At the r2SCAN+rVV10 level, Si(111)-(2×2) with adatoms and rest atoms and 2.0 HBr nm⁻² adsorbed on the initially clean surface (1.53 nm² cell) (remark: a rebuilt layer, which a real surface needn't reach; from a provisional projection) shows a mean ICOHP of the intact back bonds to Si before the modification (surface Si bonded to 1 Br of the added atoms) of -4.07 eV and a mean ICOHP of the intact back bonds to Si after the modification (surface Si bonded to 1 Br of the added atoms) of -3.95 eV.